DFT results

With PET-OMat-S (machine-learned potential), we obtain for rock-salt VN (remark: without LO-TO splitting) a highest-frequency Γ mode without LO–TO splitting of 353 cm-1.
Calculations on defect chalcopyrite CdIn2Te4 [I-4] (-0.8% uniaxial strain along [001]) with DFT-PBEsol yield a mean lateral strain ε_lat of 0.310 %.
With DFT-PBEsol, we obtain for Al1 Mo1 Os2 [Fm-3m] an atomic volume of 14.1 Å^3/atom.
With DFT (LDA), we obtain for Cd1 S2 Sn1 [P4/nmm] a softest optical mode frequency at q = 0 (negative if unstable) of -46.57 cm-1.
With optB88-vdW, we obtain for α2-Ti3Ga an enthalpy of formation of -0.32 eV per atom.
Calculations on ThAu [Cmcm] with MACE-MPA-0 (machine-learned potential) (remark: without LO-TO splitting) yield a highest-frequency Γ mode without LO–TO splitting of 101 cm-1.
With DFT (LDA), we obtain for Cu1 In2 [Fm-3m] (+1.6% uniaxial strain along [001]) a calculated bandgap energy of 0.00 eV.
Calculations on Pt1 S4 Ti1 [P-3m1] with DFT-PBEsol (remark: doubtful: it includes the strain energy of another functional's geometry) yield an enthalpy of formation of -0.89 eV per atom.